Calculated properties

When the BaZrN₂ (001)/PrScO₃ (101) interface is calculated with r2SCAN+rVV10, the work of separation per unit area is 2.34 J/m², the shortest interatomic distance across the interface is 2.20 angstrom and the interface dipole is -1.67 eV.
We ran r2SCAN+rVV10 on the CaPtF₆ (011̄2)/SrBiO₃ (011) interface and found that its work of separation per unit area is 0.48 J/m², its shortest interatomic distance across the interface is 2.63 angstrom and its interface dipole is 2.18 eV.